Computed values

Within DD-PBE0 on HSE06 geometries, the complex formed by substitutional Zn on the Al site and substitutional Ge on the Al site in aluminum nitride (AlN) (charge -1, spin 1/2, about C1 symmetry, nucleus: Al with 4 N at 1.89 to 1.90 Å, 5.21 Å from the atom with the most spin) (remark: this charge is never the stable one; the isotropic part lacks core polarization) is found to have an a<sub>iso</sub>(²⁷Al) of 13.3 MHz and a ²⁷Al dipolar hyperfine coupling b (A<sub>∥</sub> = a<sub>iso</sub> + 2b) of 0.49 MHz.